DFT results

monoclinic Pd7Sn7Pb [Pm]; r²SCAN; energy of formation: -0.4 eV/atom
monoclinic Si2OSe3 [C2/m]; BEEF-vdW (remark: doubtful: it includes the strain energy of another functional's geometry); energy of formation: -0.9 eV/atom
tetragonal Mg4CuZn [I422]; r2SCAN+D3(BJ); energy of formation: -0.1 eV/atom
monoclinic Sc2BiSbTe6 [Pm]; r2SCAN+D3(BJ); energy of formation: -0.8 eV/atom
tetragonal MnPt4Ni5 [P4/m]; vdW-DF-cx (remark: doubtful: it includes the strain energy of another functional's geometry); energy of formation: -0.1 eV/atom
monoclinic Hf3Ti3Mo2N8 [P2/m]; SOGGA; energy of formation: -1.5 eV/atom
triclinic Cu3AgSn2S4Se2 [P1]; PET-OMAD-S (machine-learned potential); energy of formation: -0.3 eV/atom
AlPSe3 [R3]; r2SCAN+D3(BJ); energy of formation: -0.5 eV/atom
orthorhombic TiGeTe4 [Cmc21]; LDA (remark: doubtful: it includes the strain energy of another functional's geometry); energy of formation: -0.4 eV/atom
Li2La4AgAuO4Se4 [I-42m]; GGA-PBEsol; energy of formation: -2.3 eV/atom
orthorhombic WSSe [Pmma]; r2SCAN+D3(BJ); energy of formation: -0.8 eV/atom
orthorhombic Lu3NbO7 [Cmcm]; GGA-PBEsol; energy of formation: -3.4 eV/atom
Cs3Rb2CuBiSb [R3m]; BLYP; energy of formation: -0.5 eV/atom
Nb4CoAs [P4/mcc]; GGA-PBEsol; energy of formation: -0.3 eV/atom
trigonal NbCoTe2 [P3m1]; TM (remark: doubtful: it includes the strain energy of another functional's geometry); energy of formation: -0.5 eV/atom
orthorhombic Sr3Sn2O7 [Cmcm]; MACE-MPA-0+D3(BJ) (machine-learned potential); energy of formation: -2.6 eV/atom